## ordered Hf0.25Zr0.25Ti0.5N (R-3m)
r²SCAN+SOC results
remark: doubtful: it includes the strain energy of another functional's geometry
energy of formation: -1.89 eV per atom

## AlCo2Ir (P4/mmm)
PBEsol results
energy of formation: -0.21 eV per atom

## InNi8Sc3 (P3m1)
r²SCAN+rVV10 results
energy of formation: -0.44 eV per atom

## CoNi3In12 (Amm2)
PET-OMat-S (machine-learned potential) results
energy of formation: -0.05 eV per atom

## Al7Ni2Co3Pt2 (P2/m)
TPSS results
remark: doubtful: it includes the strain energy of another functional's geometry
energy of formation: -0.70 eV per atom

## AgLaOSe (P4/nmm)
LDA results
remark: doubtful: it includes the strain energy of another functional's geometry
energy of formation: -2.15 eV per atom

## Ga2IrV5 (I4/mmm)
PBEsol results
energy of formation: -0.22 eV per atom

## CuPd2Ca2 (Fdd2)
r2SCAN results
energy of formation: -0.56 eV per atom

## AlCuLaSi2 (I-4m2)
WC results
remark: doubtful: it includes the strain energy of another functional's geometry
energy of formation: -0.51 eV per atom

## ordered Sn0.5GeSi0.5C (P1)
MACE-MPA-0 (machine-learned potential) results
remark: doubtful: it relaxed to a cell whose proportions differ from the given one's by over 8%
energy of formation: 0.48 eV per atom

## CdAlMo8Ge2C4 (Imm2)
SOGGA11 results
remark: doubtful: it includes the strain energy of another functional's geometry
energy of formation: -0.22 eV per atom

## Sn2PtSe6 (C2/m)
mBEEF results
remark: doubtful: it includes the strain energy of another functional's geometry
energy of formation: -0.35 eV per atom

## Zr3B4 (Immm)
SevenNet-0 (machine-learned potential) results
energy of formation: -0.81 eV per atom

## ordered ReS0.5Se0.5Te (P-1)
optB88-vdW results
remark: doubtful: it includes the strain energy of another functional's geometry
energy of formation: -0.24 eV per atom

## CuAu3Mg4 (R-3m)
PBEsol results
energy of formation: -0.47 eV per atom

## Si3Ge2Sn (Cm)
PBEsol results
energy of formation: 0.06 eV per atom

## PdNi2Al3 (P4/mmm)
HSE06 results
remark: doubtful: it includes the strain energy of another functional's geometry
energy of formation: -0.82 eV per atom

## BPSe4 (I-4)
WC results
remark: doubtful: it includes the strain energy of another functional's geometry
energy of formation: -0.06 eV per atom

## In3P2As (Pm)
PBEsol results
energy of formation: -0.20 eV per atom

## IrBa3O6 (C2/m)
PBEsol results
energy of formation: -2.10 eV per atom

## orthorhombic perovskite yttrium orthoscandate
SevenNet-l3i5 (machine-learned potential) results
energy of formation: -3.53 eV per atom

## rubidium copper trichloride (RbCuCl3) (I4/mcm)
PBEsol results
energy of formation: -1.18 eV per atom

## ordered Ta0.5Nb0.5WCo3Ni3 (Imm2)
r2SCAN results
energy of formation: -0.07 eV per atom

## InAgAu2 (I-4m2)
r²SCAN+SOC results
remark: doubtful: it includes the strain energy of another functional's geometry
energy of formation: -0.15 eV per atom